Simulation summary

HSE06 hybrid DFT predicts that interstitial H in Bi3Ga5O12 [Ia-3d] has a transition level above valence band (+1/-1) of 3.30 eV and a transition level below conduction band (+1/-1) of 1.11 eV. r2SCAN meta-GGA gives an intermetallic Mn2Ir(001) slab [Cmcm] (top layer Mn2Ir, then Mn2Ir) a tensile surface stress averaged over directions of 0.5 N/m. r²SCAN with HSE06 band edges gives Li on Cd's site in CdZnS2 [P-4m2] a unpaired electrons (charge +1) of 0.00, a unpaired electrons (charge 0) of 1 and a unpaired electrons (charge -1) of 0.00. HSE06 on a learned potential's paths predicts that v(Ba) migration in BaIn2P2 (barium indium phosphide) [P21/m] (ion charge: 2, path: the easiest) has a migration barrier of 1.17 eV. r²SCAN with HSE06 band edges gives Mg on Y's site in YCoO3 [Pnma] (in equilibrium with the phases into which the crystal would decompose) (remark: further charges may be stable) a formation energy with Fermi level in mid gap of 1.72 eV. HSE06 hybrid DFT gives Lu on Hf's site next to a vacancy of O in monoclinic HfO2 [P21/c] a binding energy (positive if they attract) (Lu_Hf(-1) + v_O(+2) → Lu_Hf–v_O(+1)) of 0.77 eV, a binding energy (positive if they attract) (Lu_Hf(-1) + v_O(+1) → Lu_Hf–v_O(0)) of 0.50 eV, a binding energy (positive if they attract) (Lu_Hf(-1) + v_O(0) → Lu_Hf–v_O(-1)) of 0.00 eV and a binding energy (positive if they attract) (Lu_Hf(-1) + v_O(-1) → Lu_Hf–v_O(-2)) of -0.27 eV. PBE0 gives the (Y(Zr)–La(Zr)) defect complex in zircon-type ZrSiO4 a binding energy (positive if they attract) (La_Zr(0) + Y_Zr(0) → La_Zr–Y_Zr(0)) of 0.21 eV, a binding energy (positive if they attract) (La_Zr(0) + Y_Zr(-1) → La_Zr–Y_Zr(-1)) of 0.03 eV and a binding energy (positive if they attract) (La_Zr(-1) + Y_Zr(-1) → La_Zr–Y_Zr(-2)) of -0.29 eV. HSE06 hybrid DFT gives the (010) surface of Ba2MnO3 [C2/c] (ending in 2 Ba over 2 O, from the bulk band edges) an electron affinity of -0.88 eV. r2SCAN meta-GGA predicts that the point defect v(O)^0 in scheelite-type SrMoO4 (O-rich regime) has a formation energy of 5.39 eV. r²SCAN with HSE06 band edges gives the point defect v(As) in Zn2Si2AsP3 [C2] a zero phonon line (electron capture at charge +1) of 1.18 eV, a relaxation energy (electron capture at charge +1) of 0.21 eV, a mean phonon energy (electron capture at charge +1) of 32 meV, a lower bound on the Huang Rhys factor (electron capture at charge +1) of 6.7, a classical barrier to nonradiative capture (electron capture at charge +1) of 1.12 eV and an emission peak if radiative (electron capture at charge +1) of 0.97 eV. r²SCAN with HSE06 band edges predicts that the point defect F(S) in Rb2Cu2TiS4 (rubidium copper titanium sulfide) [P42/mcm] (remark: further charges may be stable) has an emission width at 300 K (hole capture at charge 0) of 0.35 eV. r²SCAN with HSE06 band edges gives Fe on Ga's site in GaAlN2 [Pmc21] a zero phonon line (hole capture at charge -1) of 3.48 eV, a relaxation energy (hole capture at charge -1) of 0.52 eV, a mean phonon energy (hole capture at charge -1) of 81 meV, a lower bound on the Huang Rhys factor (hole capture at charge -1) of 6.4, a classical barrier to nonradiative capture (hole capture at charge -1) of 4.22 eV and an emission peak if radiative (hole capture at charge -1) of 2.96 eV. r2SCAN meta-GGA gives an intermetallic Tm2Au2In(100) slab [P4/mbm] (top layer half a plane of In, then Au) an outer atoms move out from slab middle (In) of -0.20 Å. HSE06 hybrid DFT gives the (100) surface of Ge3N4 [I-43d] (ending in half a plane of N over Ge, from the bulk band edges) an ionization energy of 6.74 eV. HSE06 hybrid DFT predicts that a BiGaTeO6(0001) slab [P312] (top layer half a plane of Bi, then 3 O, from the bulk band edges) has an electron affinity of 2.21 eV. r2SCAN meta-GGA gives the point defect v(Er)^0 in ErCoSi2 (erbium cobalt silicide) [Cmcm] (Er-rich regime) a unrelaxed formation energy of 4.81 eV and a change of net moment without 4f moments of 0.0 μB. r²SCAN with HSE06 band edges predicts that Ce on Zn's site in Zn2SeS [P-4m2] (in the growth that favours it most) has a formation energy with Fermi level in mid gap of 1.63 eV. r2SCAN meta-GGA predicts that an intermetallic Mg13Co(001) slab [C2/m] (top layer half a plane of Mg, then Mg and 2 Mg) has an outer atoms move out from slab middle (Mg) of -0.22 Å. r2SCAN meta-GGA predicts that a (001)-oriented surface of SrIrO4 (strontium iridium oxide) [Pbcm] (top layer half a plane of IrO, then O) has a moment within spheres of topmost atoms (Ir) of 0.24 μB and a moment within spheres of topmost atoms (O) of 0.03 μB. r²SCAN+U predicts that Ba2VF6 (barium vanadium fluoride) [P21/c] has a nearest neighbours (V–F) of 2.06 Å and a nearest neighbours (Ba–F) of 2.64 Å. DD-RSH-CAM predicts that interstitial Ca in Ca5ZnO6 [C2/m] (remark: further charges may be stable) has a transition level above valence band (+2/+1) of 5.54 eV and a transition level below conduction band (+2/+1) of 1.03 eV. DD-RSH-CAM predicts that the point defect C(O) in V2O3(SeO4)2 [C2/c] (8f site at (0.24, 0.15, 0.28)) (remark: further charges may be stable) has a transition level above valence band (+4/+2) of 2.38 eV, a transition level below conduction band (+4/+2) of 3.07 eV, a transition level above valence band (+2/+1) of 2.59 eV and a transition level below conduction band (+2/+1) of 2.86 eV. r²SCAN with HSE06 band edges gives Ga vacancy in Cu2InGaS4 [I-4] (in the growth that favours it most) (remark: further charges may be stable) a formation energy with Fermi level at valence band top (charge +1) of 2.60 eV, a formation energy with Fermi level at valence band top (charge -2) of 3.24 eV and a formation energy with Fermi level at valence band top (charge -3) of 4.87 eV. r²SCAN with HSE06 band edges predicts that the point defect v(S) in CdGaPS [R3m] (at the chemical potential limit most favorable to the defect) has a formation energy with Fermi level at valence band top (charge +2) of -0.18 eV, a formation energy with Fermi level at valence band top (charge +1) of 0.60 eV, a formation energy with Fermi level at valence band top (charge 0) of 0.80 eV, a formation energy with Fermi level at valence band top (charge -1) of 2.93 eV and a formation energy with Fermi level at valence band top (charge -2) of 5.21 eV. r²SCAN with HSE06 band edges gives the point defect Al(i) in InAlN2 (indium aluminum nitride) [I-42d] (assuming phase equilibrium with the bulk decomposition products) (remark: further charges may be stable) a formation energy with Fermi level in mid gap of 3.06 eV. r²SCAN with HSE06 band edges predicts that the point defect Zr(Bi) in Bi2Pt2O7 (bismuth platinum oxide) [Fd-3m] (assuming phase equilibrium with the bulk decomposition products) (remark: further charges may be stable) has a formation energy with Fermi level in mid gap of 0.83 eV. r2SCAN meta-GGA predicts that a (10-10)-oriented surface of Nb3VSe6 (niobium vanadium selenide) [P6322] (top layer half a plane of Nb2Se4, then Nb2VSe4) has a tensile surface stress averaged over directions of 0.6 N/m. r2SCAN meta-GGA predicts that an intermetallic SrCa6Ag2(010) slab [C2/m] (top layer Ca (out of SrCa6Ag2), then SrCa5Ag2 (out of SrCa6Ag2) and SrCa6Ag2) has an outer atoms move out from slab middle (Ca) of -0.37 Å. r²SCAN+rVV10 gives a (016)-oriented surface of CuPt2F12 (copper platinum fluoride) [P-1] (top layer 2 F (out of CuPt2F12), then PtF4 (out of CuPt2F12), CuPtF8 (out of CuPt2F12), CuPt2F10 (out of CuPt2F12) and CuPt2F12) (remark: The work function lies outside the usual range, so it may be wrong) a tensile surface stress averaged over directions of 0.0 N/m. DD-RSH-CAM predicts that the point defect Cl(O) in LaSb5O12 [R-3m] (Wyck. 18h, x/a = 0.13, y/b = 0.87, z/c = 0.72) has a transition level above valence band (+1/-1) of 4.26 eV and a transition level below conduction band (+1/-1) of 1.53 eV. r²SCAN+rVV10 predicts that a (110)-oriented surface of Hg2BeTe3 (mercury beryllium telluride) [Cmc21] (top layer HgBeTe, then Te, from the bulk band edges) has an ionization energy of 5.12 eV. r²SCAN with HSE06 band edges gives Ge on P's site in CdAsP [I212121] an emission width at 300 K (electron capture at charge 0) of 0.23 eV.